Simulation summary

bare Si(100), with buckled dimers (p(2×2)), surface Si atom (bonded to 3 Si, and to N of the adsorbate; 0.4 Å below the adsorbate-free surface's top heavy atom) beside reacted SiH(NMe2)3 (split into C4H13N2Si (on Si) and C2H6N (on Si)), coverage 0.85 per nm²; r2SCAN+rVV10 (remark: other products may be lower); shortest bond length Si-Si: 2.34 Å; longest bond length Si-Si: 2.40 Å; bond length Si-N (to the adsorbate): 1.93 Å